{"formula": "InGaZnO4 glass", "case": "reaction Zn-O + NH3 → Zn-NH2 + H-O of one molecule with one Zn-O bond, final state, representative 1.97 Å Zn–O bond, attacked Zn with 5 O neighbours, leaving O with 1 Zn + 3 In neighbours at 92°, 115°, 139° to the bond", "xc": "r²SCAN+rVV10", "remark": "a learned potential made the glass; other bonds change too; the attacked bond doesn't fully break", "distance from the attacked Zn to the leaving O [Å]": 2.02, "distance from the attacked Zn to the molecule's N [Å]": 1.96, "distance from the molecule's N to the transferred H [Å]": 3.43, "distance from the leaving O to the transferred H [Å]": 1.01}